Relaxed structures from a DFT study of the gas-phase ligand exchange Ir(CH2CHCH2)(CO)3 + Zn(C2H5)2 → Ir(C2H5)(CO)3 + Zn(CH2CHCH2)(C2H5)

They can include metastable forms and fragments. Learned potentials proposed many of the starting structures.

The reactants' complex (10 C, 15 H, 1 Ir, 3 O and 1 Zn atoms, singlet), relaxed in ωB97X-D3(BJ):
30
pbc="F F F"
Ir -0.379 -0.16 1.664
C -1.905 -1.542 0.912
H -2.797 -1.123 0.438
H -2.109 -2.317 1.658
C -0.702 -1.637 0.14
H -0.656 -1.342 -0.912
C 0.452 -2.033 0.895
H 1.427 -1.999 0.403
H 0.338 -2.832 1.634
C -0.528 -0.785 3.531
O -0.612 -1.146 4.607
C -1.534 1.385 1.568
O -2.25 2.271 1.544
C 1.232 0.894 1.69
O 2.161 1.551 1.775
Zn 0.487 0.824 -1.148
C -1.012 2.018 -1.626
H -0.745 2.522 -2.573
H -1.117 2.833 -0.887
C -2.359 1.302 -1.803
H -2.314 0.538 -2.599
H -2.675 0.779 -0.884
H -3.181 1.991 -2.069
C 2.12 -0.208 -1.595
H 2.41 0.172 -2.592
H 1.826 -1.259 -1.782
C 3.355 -0.181 -0.684
H 3.707 0.847 -0.498
H 4.205 -0.74 -1.114
H 3.156 -0.625 0.306
